Computed values

With r2SCANh, we obtain for Hf1 N6 Ti2 Zn3 (P31m) a net magnetic moment of 0.00 μB/atom.
With GW (G0W0 from r2SCAN), we obtain for TiCl2 (titanium(II) chloride) (P63/mmc) a calculated band gap of 1.33 eV.
With HSE06 with spin-orbit coupling where it matters, at 300 K, we obtain for beta-diindium triselenide (R-3m) (carriers: both) a density-of-states mass of the electrons in HSE06 of 0.45 mₑ and a density-of-states mass of the holes in HSE06 of 3.22 mₑ.
Calculations on Hf2 Lu2 N3 (C2/m) with r2SCAN, intrinsic part, bands filled at 300 K yield a spin Hall conductivity in r2SCAN of -400 ħ/e S/cm and a spin Hall conductivity in r2SCAN with the spin along its own flow of 223 ħ/e S/cm.
With r²SCAN, we obtain for O21 Sc4 Si6 Y2 (C2/m) a formation energy of -3.46 eV/atom.
With r²SCAN, we obtain for MAX-phase Zr2GaC a volume of 17.0 Å³/atom.
With r²SCAN, we obtain for DyYbMg6 (P4/mmm) (remark: 4f moments left out) a net magnetic moment of 0.00 μB/atom.
With r2SCAN+rVV10, we obtain for Ga2GeAs2 (R3m) a formation energy of -0.33 eV/atom.
Calculations on B2 La1 O6 Y1(110) (P21/c) with r²SCAN yield a surface energy of 0.82 J/m2.
Calculations on Lu4 Ru3 Sc1 (P4/mmm) with r²SCAN yield a net magnetic moment of 0.00 μB/atom.
Calculations on ordered K2AgIn0.25Al0.75As2 (P222) with r2SCAN+rVV10 yield a formation energy of -0.55 eV/atom.
With rev-vdW-DF2, we obtain for KLiZnSbP (P4/nmm) a density of 4.03 g/cm³, an energy above competing phases of 73 meV/atom and a states at Fermi level of 0.14 per eV per atom.
With phonons alone in r2SCAN, at 300 K, we obtain for Co2 In1 P1 (Pmmn) (spin-orbit: if heavy) a phonon-limited resistivity at 300 K of 12.60 μΩ cm and a mean free path of electrons at 300 K in r2SCAN, with any correction for spin-orbit coupling of 10.9 nm.
With evGW0, we obtain for Ag1 Al1 Be1 Se4 Zn1 (I-4) a calculated band gap of 3.17 eV.
Calculations on Mo1 N2 Nb1 (P-6m2) with r²SCAN yield a density of 8.61 g/cm³, an energy above competing phases of 102 meV/atom, a cohesive energy of 6.25 eV/atom and a states at Fermi level of 0.46 per eV per atom.
With r²SCAN, we obtain for As4 In1 K1 (Pnma) a formation energy of -0.35 eV/atom.
With r²SCAN, we obtain for La1 N3 Sr1 Ti1 (C2/c) a formation energy of -1.60 eV/atom.
With r²SCAN, we obtain for VMo3O11F (Pc) a calculated band gap of 2.04 eV.
With r²SCAN, we obtain for Cu2 F9 K3 Mg1 (P4/nbm) a volume of 13.0 Å³/atom.
With r²SCAN, we obtain for LiGaGeO4 (P4122) a density of 5.31 g/cm³, an energy above competing phases of 18 meV/atom and a cohesive energy of 4.86 eV/atom.
With r²SCAN, we obtain for Ag1 Ga1 Hg2 S4 (Pmn21) a volume of 23.7 Å³/atom.
With r²SCAN, we obtain for In3 O6 Sn1 (R-3) a shear modulus of 30 GPa and a Young's modulus of 75 GPa.
Calculations on Au1 In1 Sn2 Te8 Zn2 (P222) with r2SCAN+rVV10 yield a formation energy of -0.28 eV/atom.
With r2SCAN+U, we obtain for Ca1 F6 Ni2 (P-31m) a bulk modulus of 88 GPa.